DFT results

[r2SCAN] ordered ScSe0.75S0.25 [R-3m, rhombohedral]: V/N = 19.7 Å3/atom
[r2SCAN] Ga3Mn [P4_2/mnm, tetragonal]: V/N = 16.6 Å3/atom